Within DFT-HSE06, the (1 0 0) face of tetragonal NbIr8 (I4/mmm, No. 139) (8.2 Å film) is found to have a work function of 4.6 eV. Within DFT-r2SCAN, the (1 0 1) face of tetragonal YIn6 (P4/nbm, No. 125) (7.7 Å film) is found to have a work function of 4.2 eV. A (100)-oriented film of CaAu2In2 (about 9 Å thick (on the ordered crystal's own axes)) was studied in DFT-HSE06, where its work function equals 3.9 eV. The (010) surface of In5Se (Cm) (5.8 Å film) was studied in DFT-r2SCAN, where its work function equals 4.0 eV. Within DFT-r2SCAN, a (110)-oriented film of Zr3Ti2Zn (about 9 Å thick, with V for the outermost Ti) is found to have a work function of 4.0 eV. Within vdW-DF-C09, the (0 0 1) face of orthorhombic Nb2B3 (Cmcm, No. 63) (9.3 Å film) is found to have a work function of 4.1 eV. An ultrathin sheet of rhombohedral InBi2Te4 (R-3m, No. 166) (2 layers) was studied in r²SCAN+D3(BJ), where its work function equals 4.7 eV. The (1 0 0) face of tetragonal Zr2PdZn2 (P4/mbm, No. 127) (10.0 Å film) was studied in DFT-PBEsol, where its work function equals 3.6 eV.